Calculated properties

* amorphous Ga-Zn oxide (Ga:Zn = 5:1), O vacancy (charge +1; the missing O was bonded to 3 Ga and 1 Zn; nearest metals Ga at 1.6 Å, Zn at 2.2 Å, Ga at 2.5 Å, Ga at 2.5 Å and Ga at 3.2 Å): HSE06 (remark: not checked against measurements; a learned potential made the glass) relative energy referenced to the average of the two adjacent charge states (if positive, not stable at any Fermi level) 0.53 eV
* Si at the coincidence-lattice interface of Ru(0001) on Ti(0001), interfacial solute density of one atom per 1.01 nm², 16:13 surface cells in coincidence at 13.9°, titanium layer strained by 2.2% and 2.2%: RPBE (remark: the same calculation in r2SCAN missed its lab check; an idealized interface, with no sites tried inside the Ti; a lower structure may exist; the conductor would break within itself first) change in Griffith work of interfacial separation per solute atom (Rice-Wang, negative if embrittling), solute on the ruthenium fracture surface -0.48 eV
* HfS2 in space group P-3m1 doped to 3.1×10²⁰ cm⁻³ with N on the S sublattice (1.04% of sites), bulk vdW solid, neutral dopant array, undoped-host lattice parameters from r2SCAN+rVV10, site point group 3m: r²SCAN+rVV10 (remark: not checked against measurements) mean bond distance between the nitrogen atom and its first neighbours 2.038 Å, N off-centering distance 0.67 Å, mean nearest-neighbour distance at the substitution site in the pristine host 2.539 Å
* a single Ni adatom on Rh(111) under 1.5% of biaxial tension: PBEsol (remark: the same calculation in r2SCAN+rVV10 missed its lab check on metal adatoms) energy change on adsorbing an isolated atom on the surface (negative if bound) -4.323 eV
* reaction Ir(cod)(Cp)* → Ir(cod)* + (Cp)* on Ir(111) precovered with 7.4 O per nm², 1.61 nm² cell, cod: 1,5-cyclooctadiene: optB88-vdW//rev-vdW-DF2 (remark: the same calculation in rev-vdW-DF2 missed its lab check on clean surfaces' barriers; DFT didn't follow the whole path; the clean surface's value is doubtful; it binds differently on the clean surface) difference in gas-referenced transition-state energy between the covered and clean surfaces (covered − clean) 0.18 eV
* the aqueous cleavage of the Si-Ge bond of Si(SiH3)2(OH)-GeH3 (a cluster model of SiGe) by F⁻, 3 further explicit waters, etchant at 1 mol/L, associative path: LC-ωPBE-D3(BJ)/SMD//B3LYP-D4 (remark: this method missed its lab check; no saddle was found, so a constrained structure stands in for it) ΔG(isolated reactants → transition state 2) for cleavage of the Si–Ge bond at 25 °C 45.4 kJ/mol
* gaseous Ir(CO), name: carbonyliridium: G0W0@ωB97X-D3(BJ)//ωB97X-D3(BJ) (remark: not checked against measurements) E_B of occupied level 7 (numbered from the HOMO, degenerate levels grouped) 15.5 eV, E_B of occupied level 8 (numbered from the HOMO, degenerate levels grouped) 16.2 eV, E_B of occupied level 9 (numbered from the HOMO, degenerate levels grouped) 19.0 eV, E_B of occupied level 10 (numbered from the HOMO, degenerate levels grouped) 34.3 eV
* GaN(0001) carrying 3 Cl per 4 outermost Ga, one impact of a neutral 35 eV Ar atom, perpendicular impact on a slab at 0 K, lateral offsets of 1.42 Å from Cl lying 1.8 Å above the uppermost host atom and 0.16 Å from Ga lying 0.1 Å below it, depth positive below that atom: r²SCAN molecular dynamics (remark: the total energy wasn't well conserved; one trajectory, not a mean) change in potential energy ΔU at t = 215 fs 13.52 eV, change in potential energy ΔU at t = 340.9 fs 15.47 eV
* one Br atom on free-standing graphene with a Stone-Wales defect: RPBE-D3(0) on r²SCAN+rVV10 geometries (remark: r2SCAN+rVV10 missed the one such barrier measured; bonds of the sheet break open; partly strain, at r2SCAN+rVV10's lattice constant) TS energy for crossing the sheet (free-atom reference) 6.62 eV, saddle-point energy for passage through the sheet, referenced to ½ Br2 7.74 eV, saddle-point energy for passage through the sheet, relative to the pristine-sheet adatom 7.42 eV
* SiH3CH3 adsorbed on the W-precovered (18.5 nm⁻²), Si-terminated (112) surface of tetragonal WSi2, slab cell with a surface area of 1.24 nm²: rev-vdW-DF2 (remark: an adsorbed state may be short-lived; it may split as it lands; the layer is metastable) shortest adsorbate-to-substrate Si–W bond distance 2.62 Å, shortest adsorbate-to-substrate H–W bond distance 1.81 Å, C-H bond length of the adsorbed species 1.10 Å, C-Si bond length of the adsorbed species 1.89 Å, r_max(Si–H), adsorbate-internal bonds 1.78 Å
* (101)-oriented alpha-cristobalite SiO2 with a silanol number of 4.9 OH/nm2 (all single silanols), reaction O-Y(MeCp)2* + H2O → O-Y(MeCp)(OH)* + MeCpH (co-reactant's ligand exchange; following O-H* + Y(MeCp)3 → O-Y(MeCp)2* + MeCpH; the grafted Y is bonded to one O and one OH of the surface), A_cell = 1.63 nm²: transition-state theory on RPBE//r²SCAN+rVV10 (remark: r2SCAN+rVV10 missed its lab check on barriers) log10 of the pseudo-first-order rate constant (s⁻¹) for reaction of a free site with the gas at 1 Torr and 200 °C 2.1, log10 of the pseudo-first-order rate constant (s⁻¹) for reaction of a free site with the gas at 1 Torr and 300 °C 2.1, log10 of the pseudo-first-order rate constant (s⁻¹) for reaction of a free site with the gas at 1 Torr and 400 °C 2.2, decadic logarithm of the unimolecular rate constant (s⁻¹) for reaction of the adsorbed complex at 100 °C 2.6, decadic logarithm of the unimolecular rate constant (s⁻¹) for reaction of the adsorbed complex at 200 °C 4.6, decadic logarithm of the unimolecular rate constant (s⁻¹) for reaction of the adsorbed complex at 300 °C 5.9
* interstitial O near the interface of amorphous Al2O3 on amorphous In3GaZn2O8, 3.6 Å into the amorphous Al2O3 from interface 1, bonded to 1 Al + 1 In + 1 O at charge +1, bonded to 3 Al at charge -2: HISS (remark: one site in one model; the same calculation in HSE06 missed its lab check) trap energy E_T − E_V for the 0/-2 transition, with respect to the a-In3GaZn2O8 valence band 2.28 eV
* a-In-Zn-O (cation ratio In:Zn = 1:1), O atom (bonded to 2 In and 2 Zn; 3.67 Å from the defect) at an O vacancy (charge +2; the missing O was bonded to 1 In and 3 Zn; nearest metals In at 1.9 Å, Zn at 2.2 Å, Zn at 2.6 Å, Zn at 3.0 Å and Zn at 3.3 Å): LAK on r²SCAN geometries (remark: such values missed their lab check; a learned potential made the glass; includes a lasting rearrangement of the glass) NQCC C_Q for ¹⁷O -3.51 MHz
* reaction [Hf(C2H5NO2)(OH)2(H2O)3]²⁺ + C2H5NO2 ⇌ [Hf(C2H4NO2)(C2H5NO2)(OH)(H2O)3]²⁺ + H2O in aqueous solution, ligand, in any protonation state: glycinate: r²SCAN-D4/SMD//B3LYP-D4 with 12 explicit outer waters (remark: not checked against measurements, and ωB97M-V/SMD's mean absolute error on binding constants is 2.5 log units) logarithmic equilibrium constant log K at 25 °C -0.7
* GaSb (F-43m) with Sn on 3.12% of the Sb sites (5.5×10²⁰ cm⁻³), periodic array of neutral dopants, at the undoped r2SCAN+rVV10 lattice, no spin-orbit coupling: LAK on r²SCAN geometries (remark: not checked against measurements) conduction valley offset ΔE_L from the band edge (undoped host) 0.126 eV, dopant-induced change in the L-valley offset from the conduction band edge -0.016 eV, Δ-valley energy at 0.81 Γ–X relative to the CBM (undoped) 0.455 eV, energy shift upon doping of the conduction valley at 0.81 of the Γ–X distance, measured from the band edge -0.023 eV
* amorphous Si3N4 with 4.3 F and 4.3 NH per nm², etch step (*N)SiF3 + Cl(g) → *N• + SiClF3(g) (Cl• breaking the last Si-N back bond, from the Si side; once the site has reacted with 2 HF), starting geometry around one Si atom: Si-F bonds of 1.57, 1.58 and 1.58 Å, Si-N bond of 1.67 Å, in a cell of 1.16 nm²: transition-state theory on HSE06-D3(BJ)//r²SCAN+rVV10 (remark: this method missed its lab check on barriers; a higher saddle may lie on the way; its edge-sharing tetrahedra may be unusually reactive; one patch of a glass that a learned potential made; one site of one small amorphous model; semilocal DFT tends to lower or remove radicals' barriers; the products lie above the transition state; the surface is metastable, as it has a lower form) common logarithm of the elementary-step rate constant in s⁻¹ at 25 °C, referenced to the adsorbed state -7.4, common logarithm of the elementary-step rate constant in s⁻¹ at 250 °C, referenced to the adsorbed state 1.2, common logarithm of the elementary-step rate constant in s⁻¹ at 600 °C, referenced to the adsorbed state 5.9
* bilayer of GaSe-type GaInS2 (S-In-Ga-S from the bottom) on GaSe-type GaInS2 (S-Ga-In-S from the bottom) sliding from AbbA BccB to AbbA CaaC stacking, atomic planes listed from the bottom, A/B/C for anions and a/b/c for cations: r²SCAN+rVV10 (remark: not checked against measurements) shear domain wall energy (Frenkel-Kontorova model) 0.653 eV/nm, FK-model line energy of a tensile stacking boundary 1.093 eV/nm, width of a tensile domain wall in the Frenkel–Kontorova model 6.80 nm
* Ta (Im-3m), Ni substituting for Ta at a ⟨100⟩ edge dislocation, dislocation with b = ⟨100⟩ lying along ⟨011⟩ in the (011) slip plane, defect–image distance 9.3 Å along the line: PBEsol (remark: the same calculation in r2SCAN missed its lab check) defect–dislocation interaction energy, with attraction counted as positive 1.76 eV
* bare Pt(111), reaction TiCl4 → TiCl3* + Cl* (dissociative adsorption), 1.07 nm² cell: RPBE//r²SCAN+rVV10 (remark: r2SCAN+rVV10 missed its lab check on barriers; its electronic state is in doubt) activation energy with respect to the adsorbed reactant 0.23 eV, transition state energy with respect to the isolated reactants 0.59 eV, activation energy for the back reaction 0.12 eV, overall barrier height, largest energy difference between any state and a later, higher one 0.59 eV
* gaseous BHMe2, name: dimethylborane: binary-encounter-Bethe (BEB) theory on G0W0 levels//ωB97X-D3(BJ) (remark: not checked against measurements) total electron ionization cross section at 12 eV 0.0632 Å², total electron ionization cross section at 15 eV 0.817 Å², total electron ionization cross section at 20 eV 2.99 Å², total electron ionization cross section at 30 eV 6.05 Å², total electron ionization cross section at 50 eV 8.40 Å², total electron ionization cross section at 70 eV 8.82 Å²
* a-In–Ga–Zn–O with cation ratio In:Ga:Zn = 4:2:3, O atom (bonded to 2 In, 1 Ga and 1 Zn; 2.66 Å from the defect) at an O vacancy with one H 3.4 Å away (charge -1; as H on metal; the missing O was bonded to 1 In, 1 Ga and 2 Zn; the metals nearest to the vacant site are In at 1.4 Å, In at 2.1 Å, In at 2.1 Å, Zn at 3.0 Å and Ga at 3.4 Å): HSE06 on r²SCAN geometries (remark: such values missed their lab check; a learned potential made the glass; metals trap two of the electrons, and in HSE06 such forms are almost never as stable as charge +1) NQCC C_Q for ¹⁷O 2.23 MHz
* reaction MoO2Br2(g) + 9/2 N2H4(g) → MoN(s) + Br2(g) + 7 H2(g) + 4 N2(g) + 2 H2O(g): r²SCAN+rVV10//rev-vdW-DF2 (remark: this method missed its lab check, putting depositions too far uphill) electronic energy change of the reaction, ΔE 0.06 eV, reaction free energy ΔG(T = 200 °C, p_i = 1 bar for each gas) -6.75 eV, reaction free energy ΔG(T = 300 °C, p_i = 1 bar for each gas) -7.78 eV, reaction free energy ΔG(T = 400 °C, p_i = 1 bar for each gas) -8.85 eV
* HfSiO4 (I4_1/amd), F-for-O substitution paired with a Ti-for-Hf substitution, charge 0, spin 1/2, about Cs symmetry, nucleus: Ti with 7 O at 2.01 to 2.33 Å, part of the defect and with the most spin: HSE06 (remark: transition-metal guests' couplings missed their lab check; the orbital term is left out, and may be large) dipolar hyperfine constant T for ⁴⁷Ti (A∥ = a_iso + 2T) 16.8 MHz
* the first transition state in the aqueous cleavage of the Sn-O bond of SnF3-OSn(OH)3 (a cluster model of SnO2) by HF, 3 further explicit waters, etchant at 1 mol/L, a path on which the metal first binds the new group; at this point: Sn-F forms and H transfer: B3LYP-D4/C-PCM Sn(central)–O(leaving) bond length 2.084 Å, magnitude of the imaginary wavenumber 52 cm⁻¹, Sn-F distance (forming bond) 3.480 Å, bond angle between the attacking and departing groups 88 deg